First-principles data

Within HSE06 on r2SCAN geometries, an O atom (bonded to 1 In, 1 Ga and 1 Zn; 2.64 Å from the defect) at an O vacancy holding two H (charge 0; as two H on metals; the missing O was bonded to 1 In, 1 Ga and 2 Zn; nearest metals Zn at 1.9 Å, Zn at 2.0 Å, In at 2.2 Å, Ga at 2.3 Å and Ga at 3.6 Å) in amorphous phase of In-Ga-Zn-O with 1:4:1 cation stoichiometry (remark: such values missed their lab check; a learned potential made the glass; includes a lasting rearrangement of the glass) is found to have a ¹⁷O quadrupole coupling C_Q (eQV_zz/h) of 4.15 MHz. Within HSE06 on r2SCAN geometries, an O atom (neighbours Ga at 1.82 Å (which has 4 O), Zn at 1.93 Å (4 O), Zn at 1.96 Å (3 O); 2.5 Å from the defect) at an O vacancy (charge 0; the missing O was bonded to 1 Ga and 3 Zn; nearest metals Zn at 1.5 Å, Zn at 1.6 Å, Zn at 1.6 Å, Ga at 2.6 Å and Zn at 3.2 Å) in amorphous Ga-Zn oxide (Ga:Zn = 1:5) (remark: such values missed their lab check; a learned potential made the glass) is found to have a ¹⁷O quadrupole coupling C_Q (eQV_zz/h) of -4.58 MHz and an EFG asymmetry parameter η of 0.72. An O atom (bonded to 4 Zn; 3.02 Å from the defect) at interstitial H (charge +1; as a hydroxyl; nearest metals Zn at 2.3 Å, Zn at 2.4 Å, Zn at 2.6 Å, Zn at 2.7 Å and Zn at 2.8 Å) in amorphous In-Zn-O with In:Zn = 1:5 was studied in HSE06 on r2SCAN geometries (remark: such values missed their lab check; a learned potential made the glass; includes a lasting rearrangement of the glass; the sign means little, as η is near 1), where its ¹⁷O quadrupole coupling C_Q (eQV_zz/h) equals -3.45 MHz. An O atom (bonded to 2 In and 1 Ga at 1.82 to 2.09 Å) in amorphous In-Ga oxide (In:Ga = 1:1) (defect-free, quenched sample 8) was studied in HSE06 on r2SCAN geometries (remark: such values missed their lab check; a learned potential made the glass), where its ¹⁷O quadrupole coupling C_Q (eQV_zz/h) equals 5.06 MHz. Within DFT-r2SCAN, an O atom (bonded to 3 In and 1 Zn at 2.02 to 2.41 Å) in amorphous In-Ga-Zn oxide (In:Ga:Zn = 3:1:1) (defect-free, quenched sample 7) (remark: such values missed their lab check; a learned potential made the glass) is found to have a ¹⁷O quadrupole coupling C_Q (eQV_zz/h) of 2.15 MHz and an EFG asymmetry parameter η of 0.74. Within HSE06 on r2SCAN geometries, an O atom (bonded to 2 In and 2 Ga; 3.59 Å from the defect) at interstitial H (charge -1; as a hydroxyl; nearest metals Ga at 2.4 Å, Zn at 2.6 Å, In at 2.8 Å, Ga at 3.0 Å and Ga at 3.1 Å) in amorphous phase of In-Ga-Zn-O with 2:3:1 cation stoichiometry (remark: such values missed their lab check; a learned potential made the glass; metals trap two of the electrons, and in HSE06 such forms are almost never as stable as charge +1; includes a lasting rearrangement of the glass) is found to have a ¹⁷O quadrupole coupling C_Q (eQV_zz/h) of 3.76 MHz. Within LAK on r2SCAN geometries, an O atom (bonded to 1 In and 4 Zn; to 1 In and 3 Zn without the defect; 3.00 Å from the defect) at interstitial H (charge -1; as H on metal; nearest metals Zn at 1.8 Å, Ga at 1.8 Å, Zn at 2.2 Å, Zn at 2.5 Å and Zn at 2.7 Å) in amorphous phase of In-Ga-Zn-O with 1:1:4 cation stoichiometry (remark: such values missed their lab check; a learned potential made the glass; usually not the lowest form at this charge) is found to have a ¹⁷O quadrupole coupling C_Q (eQV_zz/h) of -2.74 MHz. Within HSE06 on r2SCAN geometries, an O atom (bonded to 1 In and 3 Zn at 1.92 to 2.13 Å) in amorphous phase of In-Ga-Zn-O with 2:1:2 cation stoichiometry (no defects, quench #5) (remark: such values missed their lab check; a learned potential made the glass) is found to have a ¹⁷O quadrupole coupling C_Q (eQV_zz/h) of -2.06 MHz. Within DFT-r2SCAN, an O atom (bonded to 3 Ga at 1.83 to 2.03 Å) in amorphous phase of In-Ga-Zn-O with 1:2:1 cation stoichiometry (no defects, quench #8) (remark: such values missed their lab check; a learned potential made the glass) is found to have a ¹⁷O quadrupole coupling C_Q (eQV_zz/h) of 5.87 MHz and an EFG asymmetry parameter η of 0.44. An O atom (bonded to 2 Ga and 1 Zn; 3.26 Å from the defect) at interstitial H (charge -1; as H on metal; nearest metals Zn at 1.7 Å, Zn at 1.7 Å, Ga at 2.6 Å, Ga at 3.0 Å and Zn at 3.6 Å) in amorphous In-Ga-Zn oxide (In:Ga:Zn = 1:3:2) was studied in DFT-r2SCAN (remark: such values missed their lab check; a learned potential made the glass; usually not the lowest form at this charge), where its ¹⁷O quadrupole coupling C_Q (eQV_zz/h) equals -3.76 MHz and its EFG asymmetry parameter η equals 0.78. An O atom (bonded to 2 Ga and 1 Zn; 2.88 Å from the defect) at an O vacancy holding two H (charge +2; as one H on metal and a hydroxyl; the missing O was bonded to 4 Zn; nearest metals Zn at 1.8 Å, Zn at 1.9 Å, Zn at 2.1 Å, Zn at 2.4 Å and Zn at 3.4 Å) in amorphous Ga-Zn-O with Ga:Zn = 1:2 was studied in HSE06 on r2SCAN geometries (remark: such values missed their lab check; a learned potential made the glass), where its ¹⁷O quadrupole coupling C_Q (eQV_zz/h) equals 5.68 MHz. An O atom (bonded to 3 In and 1 Ga; 3.68 Å from the defect) at interstitial H (charge +1; as a hydroxyl; nearest metals Ga at 2.4 Å, In at 2.6 Å, In at 2.7 Å, In at 3.0 Å and Ga at 3.1 Å) in amorphous In-Ga-O with In:Ga = 1:2 was studied in LAK on r2SCAN geometries (remark: such values missed their lab check; a learned potential made the glass), where its ¹⁷O quadrupole coupling C_Q (eQV_zz/h) equals 2.13 MHz. An O atom (bonded to 2 In and 1 Zn; 3.67 Å from the defect) at an O vacancy with one H 4.0 Å away (charge -1; as H on metal; the missing O was bonded to 1 In, 1 Ga and 1 Zn; the metals nearest to the vacant site are Ga at 1.4 Å, In at 1.7 Å, Zn at 2.2 Å, Zn at 3.3 Å and In at 3.5 Å) in InGaZnO$_4$ in the amorphous phase was studied in HSE06 on r2SCAN geometries (remark: such values missed their lab check; a learned potential made the glass; metals trap two of the electrons, and in HSE06 such forms are almost never as stable as charge +1), where its ¹⁷O quadrupole coupling C_Q (eQV_zz/h) equals 4.82 MHz. An O atom (bonded to 3 In; 3.30 Å from the defect) at interstitial H (charge +1; as a hydroxyl; nearest metals In at 2.4 Å, In at 2.6 Å, In at 2.7 Å, Ga at 2.8 Å and Ga at 2.8 Å) in amorphous In-Ga-Zn oxide (In:Ga:Zn = 4:1:1) was studied in DFT-r2SCAN (remark: such values missed their lab check; a learned potential made the glass; includes a lasting rearrangement of the glass; the sign means little, as η is near 1), where its ¹⁷O quadrupole coupling C_Q (eQV_zz/h) equals 5.76 MHz and its EFG asymmetry parameter η equals 1. An O atom (bonded to 1 In, 1 Ga and 2 Zn; 2.49 Å from the defect) at an O vacancy (charge 0; the missing O was bonded to 1 In, 1 Ga and 1 Zn; nearest metals Ga at 1.4 Å, Zn at 1.6 Å, In at 2.1 Å, Zn at 3.3 Å and Zn at 3.4 Å) in amorphous phase of In-Ga-Zn-O with 5:1:3 cation stoichiometry was studied in LAK on r2SCAN geometries (remark: such values missed their lab check; a learned potential made the glass), where its ¹⁷O quadrupole coupling C_Q (eQV_zz/h) equals -2.18 MHz. Within DFT-r2SCAN, an O atom (neighbours In at 2.09 Å (which has 5 O), In at 2.12 Å (6 O), In at 2.20 Å (5 O), In at 2.39 Å (5 O); 2.7 Å from the defect) at interstitial H (charge -1; as H on metal; nearest metals In at 1.8 Å, In at 2.3 Å, In at 2.4 Å, In at 3.6 Å and In at 3.7 Å) in amorphous In-Zn-O with In:Zn = 5:1 (remark: such values missed their lab check; a learned potential made the glass; usually not the lowest form at this charge; includes a lasting rearrangement of the glass) is found to have a ¹⁷O quadrupole coupling C_Q (eQV_zz/h) of -1.50 MHz and an EFG asymmetry parameter η of 0.78. Within DFT-r2SCAN, an O atom (bonded to 2 Ga and 1 Zn at 1.81 to 1.94 Å) (the lower in coupling of 2 such) in amorphous Ga-Zn-O with Ga:Zn = 5:1 (no defects, quench #5) (remark: such values missed their lab check; a learned potential made the glass; the sign means little, as η is near 1) is found to have a ¹⁷O quadrupole coupling C_Q (eQV_zz/h) of 4.86 MHz and an EFG asymmetry parameter η of 0.95. An O atom (bonded to 1 In and 2 Ga; 3.06 Å from the defect) at an O vacancy (charge 0; the missing O was bonded to 3 Ga; nearest metals Ga at 1.4 Å, Ga at 1.8 Å, Ga at 2.2 Å, Ga at 3.4 Å and Ga at 3.4 Å) in amorphous In-Ga oxide (In:Ga = 1:5) was studied in HSE06 on r2SCAN geometries (remark: such values missed their lab check; a learned potential made the glass), where its ¹⁷O quadrupole coupling C_Q (eQV_zz/h) equals 5.23 MHz. An O atom (bonded to 1 In, 1 Ga and 1 Zn; 2.69 Å from the defect) at interstitial H (charge -1; as H on metal; nearest metals Zn at 1.6 Å, In at 2.0 Å, Zn at 2.7 Å, Zn at 2.8 Å and Zn at 3.1 Å) in amorphous phase of In-Ga-Zn-O with 4:2:3 cation stoichiometry was studied in HSE06 on r2SCAN geometries (remark: such values missed their lab check; a learned potential made the glass; usually not the lowest form at this charge; includes a lasting rearrangement of the glass; the sign means little, as η is near 1), where its ¹⁷O quadrupole coupling C_Q (eQV_zz/h) equals 4.68 MHz. An O atom (bonded to 4 In; 3.51 Å from the defect) at interstitial H (charge +1; as a hydroxyl; nearest metals Zn at 2.4 Å, In at 2.6 Å, Zn at 2.8 Å, In at 2.9 Å and In at 2.9 Å) in amorphous In-Zn-O with In:Zn = 2:1 was studied in DFT-r2SCAN (remark: such values missed their lab check; a learned potential made the glass), where its ¹⁷O quadrupole coupling C_Q (eQV_zz/h) equals -2.03 MHz and its EFG asymmetry parameter η equals 0.50. An O atom (bonded to 2 Ga and 1 Zn; 2.96 Å from the defect) at interstitial H (charge -1; as H on metal; nearest metals Zn at 1.6 Å, Zn at 1.8 Å, Zn at 2.6 Å, Ga at 2.9 Å and Ga at 3.4 Å) in amorphous phase of In-Ga-Zn-O with 1:3:6 cation stoichiometry was studied in LAK on r2SCAN geometries (remark: such values missed their lab check; a learned potential made the glass; usually not the lowest form at this charge; includes a lasting rearrangement of the glass; the sign means little, as η is near 1), where its ¹⁷O quadrupole coupling C_Q (eQV_zz/h) equals 3.67 MHz. An O atom (bonded to 1 In and 3 Zn; 3.40 Å from the defect) at interstitial H (charge +1; as a hydroxyl; nearest metals Zn at 2.4 Å, Zn at 2.4 Å, Zn at 2.5 Å, Zn at 2.6 Å and In at 2.8 Å) in amorphous In-Zn-O with In:Zn = 1:2 was studied in DFT-r2SCAN (remark: such values missed their lab check; a learned potential made the glass), where its ¹⁷O quadrupole coupling C_Q (eQV_zz/h) equals 1.45 MHz and its EFG asymmetry parameter η equals 0.83. An O atom (bonded to 1 In, 1 Ga and 1 Zn; 2.54 Å from the defect) at interstitial H (charge -1; as H on metal; nearest metals Zn at 1.8 Å, In at 1.8 Å, In at 2.7 Å, Zn at 3.3 Å and Zn at 3.3 Å) in amorphous phase of In-Ga-Zn-O with 3:2:1 cation stoichiometry was studied in LAK on r2SCAN geometries (remark: such values missed their lab check; a learned potential made the glass; usually not the lowest form at this charge), where its ¹⁷O quadrupole coupling C_Q (eQV_zz/h) equals 4.96 MHz. An O atom (bonded to 1 Ga and 2 Zn; 3.86 Å from the defect) at an O vacancy with one H 2.0 Å away (charge -1; as H on metal; the missing O was bonded to 2 Ga and 2 Zn; the metals nearest to the vacant site are Ga at 1.5 Å, Zn at 1.6 Å, Ga at 2.0 Å, Zn at 2.7 Å and Zn at 2.8 Å) in amorphous Ga-Zn-O with Ga:Zn = 2:1 was studied in HSE06 on r2SCAN geometries (remark: such values missed their lab check; a learned potential made the glass; metals trap two of the electrons), where its ¹⁷O quadrupole coupling C_Q (eQV_zz/h) equals 5.33 MHz. An O atom (bonded to 3 In and 1 Ga; 3.71 Å from the defect) at an O vacancy holding one H (charge -1; as H on metal; the missing O was bonded to 2 In and 1 Ga; nearest metals Ga at 1.8 Å, In at 2.0 Å, In at 2.4 Å, In at 3.4 Å and In at 3.5 Å) in amorphous In-Ga-O with In:Ga = 2:1 was studied in LAK on r2SCAN geometries (remark: such values missed their lab check; a learned potential made the glass; it may ionize in a larger cell; metals trap two of the electrons, and in HSE06 such forms are almost never as stable as charge +1; includes a lasting rearrangement of the glass; the sign means little, as η is near 1), where its ¹⁷O quadrupole coupling C_Q (eQV_zz/h) equals 0.80 MHz. An O atom (bonded to 1 Ga and 2 Zn; to 1 Ga and 3 Zn without the defect; 3.33 Å from the defect) at interstitial H (charge -1; as a hydroxyl; nearest metals Zn at 2.5 Å, Ga at 2.6 Å, Ga at 2.6 Å, Zn at 2.7 Å and Zn at 2.9 Å) in amorphous Ga-Zn oxide (Ga:Zn = 1:1) was studied in HSE06 on r2SCAN geometries (remark: such values missed their lab check; a learned potential made the glass; metals trap two of the electrons), where its ¹⁷O quadrupole coupling C_Q (eQV_zz/h) equals 4.71 MHz. An O atom (bonded to 4 In at 2.13 to 2.21 Å) in amorphous In2O3 (defect-free, quenched sample 7) was studied in DFT-r2SCAN (remark: such values missed their lab check; a learned potential made the glass), where its ¹⁷O quadrupole coupling C_Q (eQV_zz/h) equals -1.17 MHz and its EFG asymmetry parameter η equals 0.52. An O atom (bonded to 3 Ga; 2.91 Å from the defect) at an O vacancy holding one H (charge +1; as H on metal; the missing O was bonded to 3 Ga; nearest metals Ga at 2.0 Å, Ga at 2.0 Å, Ga at 2.2 Å, Ga at 3.1 Å and Ga at 3.3 Å) in amorphous Ga2O3 was studied in DFT-r2SCAN (remark: such values missed their lab check; a learned potential made the glass), where its ¹⁷O quadrupole coupling C_Q (eQV_zz/h) equals 4.45 MHz and its EFG asymmetry parameter η equals 0.51. Within DFT-r2SCAN, an O atom (bonded to 3 In; 3.07 Å from the defect) at an O vacancy holding one H (charge -1; as H on metal; the missing O was bonded to 1 In and 2 Zn; nearest metals Zn at 1.8 Å, In at 2.4 Å, Zn at 2.4 Å, In at 3.4 Å and Zn at 3.7 Å) in amorphous In-Zn-O with In:Zn = 1:1 (remark: such values missed their lab check; a learned potential made the glass; it may ionize in a larger cell; metals trap two of the electrons, and in HSE06 such forms are almost never as stable as charge +1) is found to have a ¹⁷O quadrupole coupling C_Q (eQV_zz/h) of 5.83 MHz and an EFG asymmetry parameter η of 0.24.